Simulation summary

PBEsol gives HfTa4NbC6 (hafnium tantalum niobium carbide) (P3m1, No. 156) (under uniaxial strain of -2.4% in the [11-20] direction) a mean ε_trans of 0.598 %.
PBE gives ScZnInO4 (scandium zinc indium oxide) (R3m, No. 160) (under +3% shear between [0001] and [1-100]) a mean nearest-neighbour distance of 2.054 angstrom, a shortest O nearest-neighbour distance of 1.985 angstrom and a d_max from O to its first coordination shell of 2.267 angstrom.